First-principles data

barium fluorapatite (Ba₅(PO₄)₃F) by r²SCAN+rVV10 → energy of formation -3.3 eV/atom
rhombohedral La₂GaTe (R3̄m) by r²SCAN+rVV10 → energy of formation -1.2 eV/atom
IrSb2 (P21/c) by DFT (r2SCAN) → energy of formation -0.4 eV/atom
rhombohedral Ti₃NbC₂ (R3̄m) by DFT (r2SCAN) → energy of formation -0.7 eV/atom
trigonal MgGe₄O₉ (P321) by DFT (r2SCAN) → energy of formation -1.8 eV/atom
purple plague (AuAl₂) (Fm3̄m) by DFT (r2SCAN) → energy of formation -0.5 eV/atom; vs expt.: formation enthalpy -30.2 kcal/mol (298 K)
rhombohedral Y₂Ni₇ (R3̄m) by DFT (r2SCAN) → energy of formation -0.3 eV/atom
hexagonal AlHf₄N₃ (P6₃/mmc) by DFT-PBEsol → energy of formation -1.5 eV/atom